Calculated properties

At the ωB97M-V/SMD//B3LYP-D4 level, HF-mediated Si–O bond scission in aqueous SiF₃-OHf(OH)₃ (a molecular model of hafnium silicate) (with 3 extra explicit water molecules and 1 M etchant, via an associative route) (remark: this method missed its lab check; in ωB97M-V/SMD it lies below a neighboring minimum, so is no barrier from that side; includes the metal's uptake of water; the metal may hold too few waters; forms with a further bridge, which can be much lower, were left out) shows a Gibbs energy of the fourth transition state relative to the separated reactants (H transfer, 25 °C) of -64.8 kJ/mol.
At the r²SCAN-D4/SMD//B3LYP-D4 level, the aqueous cleavage of the Si-O bond of SiF3-OSiH3 (a cluster model of SiO2) by HF2⁻ (6 further explicit waters, etchant at 1 mol/L, associative path) (remark: this method missed its lab check) shows a Gibbs energy of the fourth transition state relative to the separated reactants (Si-O breaks, 25 °C) of -17.2 kJ/mol and a Gibbs energy of the product complex relative to the separated reactants (25 °C) of -21.8 kJ/mol.
According to ωB97M-V/SMD//B3LYP-D4, the aqueous cleavage of the Ta-O bond of TaO(OH)2-OTaO(OH)2 (a cluster model of Ta2O5) by H2O2 (keeping its O-O bond) (3 further explicit waters, etchant at 1 mol/L, a path on which the metal first binds the new group) (remark: this method missed its lab check; includes the metal's uptake of water; the metal may hold too few waters; forms with a further bridge, which can be much lower, were left out) has a Gibbs energy of the fourth transition state relative to the separated reactants (Ta-O breaks and H transfer, 25 °C) of -50.5 kJ/mol and a Gibbs energy of the product complex relative to the separated reactants (25 °C) of -69.0 kJ/mol.
According to r²SCAN-D4/SMD//B3LYP-D4, the GeF₃-SnH₃ + H₂O₂ reaction in water (Ge–Sn bond oxidation, cluster model of GeSn) (3 extra explicit H2O, [etchant] = 1 M, multistep oxidation pathway) (remark: this method missed its lab check) has a Gibbs energy of the fourth transition state relative to the separated reactants (Ge-O forms and O-O breaks, 25 °C) of 52.3 kJ/mol.
At the r²SCAN-D4/SMD//B3LYP-D4 level, the cleavage of the Si–O bond in the Sn silicate model cluster SiF₃-OSn(OH)₃ by aqueous HF₂⁻ (with 3 extra explicit water molecules and 1 M etchant, via an associative route) (remark: this method missed its lab check; in ωB97M-V/SMD it lies below a neighboring minimum, so is no barrier from that side; includes the metal's uptake of water; the metal may hold too few waters; forms with a further bridge, which can be much lower, were left out) shows a Gibbs energy of the fourth transition state relative to the separated reactants (2 H transfers, 25 °C) of -83.5 kJ/mol.
According to ωB97M-V/C-PCM//B3LYP-D4, HF-mediated Si–O bond scission in aqueous SiF₃-OZr(OH)₃ (a molecular model of zirconium silicate) (with 3 extra explicit water molecules and 1 M etchant, via an associative route) (remark: this method missed its lab check; in ωB97M-V/SMD it lies below a neighboring minimum, so is no barrier from that side; includes the metal's uptake of water; the metal may hold too few waters; forms with a further bridge, which can be much lower, were left out) has a Gibbs energy of the fourth transition state relative to the separated reactants (H transfer, 25 °C) of -66.3 kJ/mol.
According to PBE0-D3(BJ)/SMD//B3LYP-D4, the cleavage of the Si–O bond in the Al silicate model cluster SiF₃-OAl(OH)₂(H₂O) by aqueous HF₂⁻ (with 3 extra explicit water molecules and 1 M etchant, via an associative route) (remark: this method missed its lab check; includes the metal's uptake of water; the metal may hold too few waters; forms with a further bridge, which can be much lower, were left out) has a Gibbs energy of the fourth transition state relative to the separated reactants (Si-O breaks, 25 °C) of -6.4 kJ/mol and a Gibbs energy of the product complex relative to the separated reactants (25 °C) of -25.6 kJ/mol.
According to ωB97M-V/C-PCM//B3LYP-D4, the aqueous cleavage of the Si-O bond of SiF3-OSiH3 (a cluster model of SiO2) by water (helped by acetic acid) (3 further explicit waters, etchant at 1 mol/L, associative path) (remark: this method missed its lab check) has a Gibbs energy of the fourth transition state relative to the separated reactants (Si-O breaks, 25 °C) of 36.8 kJ/mol and a Gibbs energy of the product complex relative to the separated reactants (25 °C) of 31.7 kJ/mol.
At the r²SCAN-D4/SMD//B3LYP-D4 level, the aqueous cleavage of the Ta-O bond of TaO(OH)2-OTaO(OH)2 (a cluster model of Ta2O5) by two HF (3 further explicit waters, etchant at 1 mol/L, its parts already together, a path on which the metal first binds the new group) (remark: this method missed its lab check; no saddle was found, so a constrained structure stands in for it; includes the metal's uptake of water; the metal may hold too few waters; forms with a further bridge, which can be much lower, were left out) shows a Gibbs energy of the fourth transition state relative to the separated reactants (Ta-O breaks, 25 °C) of -100.6 kJ/mol.
At the ωB97M-V/C-PCM//B3LYP-D4 level, the Si-O hydrolysis step in acidic wet etching of SiO₂ (modeled by the Si(OH)F₂-OSiH₃ cluster) with aqueous H₃O⁺ (with 6 extra explicit water molecules and 1 M etchant, via an associative route) (remark: this method missed its lab check; in ωB97M-V/SMD it lies below a neighboring minimum, so is no barrier from that side; probably too high, as the hydronium must stay beside the bond) shows a Gibbs energy of the fourth transition state relative to the separated reactants (Si-O breaks, 25 °C) of 65.6 kJ/mol.
According to ωB97M-V/SMD//B3LYP-D4, the aqueous cleavage of the Si-N bond of Si(NH2)(OH)2-N(SiH3)2 (a cluster model of silicon nitride) by OH⁻ with N(CH3)4⁺ (3 further explicit waters, etchant at 1 mol/L, its parts already together, associative path) (remark: this method missed its lab check) has a Gibbs energy of the fourth transition state relative to the separated reactants (Si-N breaks and H transfer, 25 °C) of 40.9 kJ/mol and a Gibbs energy of the product complex relative to the separated reactants (25 °C) of -31.9 kJ/mol.
At the r²SCAN-D4/SMD//B3LYP-D4 level, the aqueous cleavage of the Si-H bond of SiH(NH2)2-H (a cluster model of hydrogen-rich nitride or polysilazane) by water (3 further explicit waters, in pure water, associative path) (remark: this method missed its lab check) shows a Gibbs energy of the fourth transition state relative to the separated reactants (Si-O forms and 2 H transfers, 25 °C) of 24.6 kJ/mol, a Gibbs energy of the fourth intermediate relative to the separated reactants (adduct, 25 °C) of -38.7 kJ/mol, a Gibbs energy of the fifth transition state relative to the separated reactants (Si-H breaks, 25 °C) of 17.9 kJ/mol, a Gibbs energy of the fifth intermediate relative to the separated reactants (with the bond broken and a new group on the center, 25 °C) of -18.7 kJ/mol, a Gibbs energy of the sixth transition state relative to the separated reactants (H transfer, 25 °C) of -20.0 kJ/mol and a Gibbs energy of the product complex relative to the separated reactants (25 °C) of -113.3 kJ/mol.
According to PBE0-D3(BJ)/SMD//B3LYP-D4, HF-mediated Si–N bond scission in the SiCN model cluster SiF₃-NHCH₃ in water (with 3 extra explicit water molecules and 1 M etchant, via an associative route) (remark: this method missed its lab check) has a Gibbs energy of the fourth transition state relative to the separated reactants (Si-N breaks and 3 H transfers, 25 °C) of -0.2 kJ/mol and a Gibbs energy of the product complex relative to the separated reactants (25 °C) of -101.6 kJ/mol.
According to PBE0-D3(BJ)/SMD//B3LYP-D4, HF-mediated Si–O bond scission in aqueous SiF₃-OTi(OH)₃ (a molecular model of titanium silicate) (with 3 extra explicit water molecules and 1 M etchant, via an associative route) (remark: this method missed its lab check; in ωB97M-V/SMD it lies below a neighboring minimum, so is no barrier from that side; includes the metal's uptake of water; the metal may hold too few waters; forms with a further bridge, which can be much lower, were left out) has a Gibbs energy of the fourth transition state relative to the separated reactants (H transfer, 25 °C) of 12.0 kJ/mol.
According to PBE0-D3(BJ)/SMD//B3LYP-D4, H₃O⁺-assisted hydrolytic cleavage of the Ge–O linkage of GeF₃-OSiH₃ (a molecular model of SiGe oxide) in water (with 3 extra explicit water molecules and 1 M etchant, via an associative route) (remark: this method missed its lab check; in ωB97M-V/SMD it lies below a neighboring minimum, so is no barrier from that side) has a Gibbs energy of the fourth transition state relative to the separated reactants (H transfer, 25 °C) of 5.1 kJ/mol.
At the ωB97M-V/C-PCM//B3LYP-D4 level, the aqueous cleavage of the Ge-O bond of Ge(OH)3-OGe(OH)3 (a cluster model of GeO2) by HF (1 further explicit water, etchant at 1 mol/L, associative path) (remark: this method missed its lab check) shows a Gibbs energy of the fourth transition state relative to the separated reactants (Ge-O breaks, 25 °C) of 11.9 kJ/mol and a Gibbs energy of the product complex relative to the separated reactants (25 °C) of 14.4 kJ/mol.
According to r²SCAN-D4/SMD//B3LYP-D4, the aqueous cleavage of the Si-O bond of Si(NH2)3-OSiH3 (a cluster model of silicon oxynitride) by HF with H3PO4 (3 further explicit waters, etchant at 1 mol/L, its parts already together, associative path) (remark: this method missed its lab check) has a Gibbs energy of the fourth transition state relative to the separated reactants (Si-O forms and H transfer, 25 °C) of -51.3 kJ/mol, a Gibbs energy of the fourth intermediate relative to the separated reactants (adduct, 25 °C) of -148.5 kJ/mol, a Gibbs energy of the fifth transition state relative to the separated reactants (Si-O breaks and 2 H transfers, 25 °C) of -51.9 kJ/mol and a Gibbs energy of the product complex relative to the separated reactants (25 °C) of -97.2 kJ/mol.
According to ωB97M-V/C-PCM//B3LYP-D4, the aqueous cleavage of the Si-O bond of SiF-O at a corner of the prism Si6O9, on the edge between its two triangles, whose other corners bear H (a cluster model of SiO2) by HF2⁻ (with 3 extra explicit water molecules and 1 M etchant, via an associative route) (remark: this method missed its lab check) has a Gibbs energy of the fourth transition state relative to the separated reactants (Si-O breaks, 25 °C) of 6.2 kJ/mol and a Gibbs energy of the product complex relative to the separated reactants (25 °C) of -17.3 kJ/mol.
According to ωB97M-V/C-PCM//B3LYP-D4, the aqueous cleavage of the Si-O bond of SiF3-OSi(OH)3 (a cluster model of SiO2) by H3PO4 (4 further explicit waters, etchant at 1 mol/L, associative path) (remark: this method missed its lab check; in ωB97M-V/SMD it lies below a neighboring minimum, so is no barrier from that side) has a Gibbs energy of the fourth transition state relative to the separated reactants (H transfer, 25 °C) of 44.6 kJ/mol.
According to PBE0-D3(BJ)/SMD//B3LYP-D4, the aqueous cleavage of the Si-Si bond of SiF3-Si(GeH3)3 (a cluster model of SiGe) by OH⁻ (3 further explicit waters, etchant at 1 mol/L, associative path) (remark: this method missed its lab check) has a Gibbs energy of the fourth transition state relative to the separated reactants (H transfer, 25 °C) of -34.0 kJ/mol and a Gibbs energy of the product complex relative to the separated reactants (25 °C) of -141.5 kJ/mol.
According to LC-ωPBE-D3(BJ)/SMD//B3LYP-D4, the aqueous cleavage of the Si-Si bond of SiF3-SiH3 (a cluster model of silicon) by NH2O⁻ (3 further explicit waters, etchant at 1 mol/L, associative path) (remark: this method missed its lab check) has a Gibbs energy of the fourth transition state relative to the separated reactants (Si-O forms, 25 °C) of -47.0 kJ/mol, a Gibbs energy of the fourth intermediate relative to the separated reactants (adduct, 25 °C) of -61.3 kJ/mol, a Gibbs energy of the fifth transition state relative to the separated reactants (Si-Si breaks, 25 °C) of -23.1 kJ/mol, a Gibbs energy of the fifth intermediate relative to the separated reactants (with the bond broken and a new group on the center, 25 °C) of -44.2 kJ/mol, a Gibbs energy of the sixth transition state relative to the separated reactants (H transfer, 25 °C) of -45.8 kJ/mol and a Gibbs energy of the product complex relative to the separated reactants (25 °C) of -165.4 kJ/mol.
According to ωB97M-V/SMD//B3LYP-D4, NH₃-mediated Si–O bond scission in the SiO₂ model cluster Si(OSiH₃)₃-OH in water (with 3 extra explicit water molecules and 1 M etchant, via an associative route) (remark: this method missed its lab check) has a Gibbs energy of the fourth transition state relative to the separated reactants (Si-O breaks, 25 °C) of 98.9 kJ/mol and a Gibbs energy of the product complex relative to the separated reactants (25 °C) of 73.0 kJ/mol.